DFT results

Within r2SCAN meta-GGA, yttrium at the Σ9 (221)[11̄0] symmetric tilt grain boundary in bcc molybdenum (segregation site: most open Mo, boundary area per solute atom = 0.89 nm²) (remark: this method missed its lab check) is found to have a segregation energy from a substitutional site in bulk Mo (negative if bound) of -2.62 eV.